Within r2SCAN, YGaAl2 [P4/mmm] is found to have a V/N of 19.0 A^3/atom.
Zr3Mo3SiC5 [No. 160] was studied in r2SCAN, where its V/N equals 12.3 A^3/atom.
TiV4WSi2 [No. 115] was studied in r2SCAN, where its V/N equals 13.6 A^3/atom.
Within r2SCAN, Cs3BaBiZrTe3 [P21/c] is found to have a V/N of 51.9 A^3/atom.
Within r2SCAN+rVV10, NF3 [No. 173] is found to have a V/N of 13.6 A^3/atom.
Bi2FeGaO6 [Pc] was studied in r2SCAN+U, where its V/N equals 12.4 A^3/atom.
ordered Dy2MgHf0.5Zr0.5O6 [No. 2] was studied in r2SCAN+rVV10, where its V/N equals 12.0 A^3/atom.
Within vdW-DF3-opt2, TlBiS4 [No. 125] is found to have a V/N of 24.2 A^3/atom.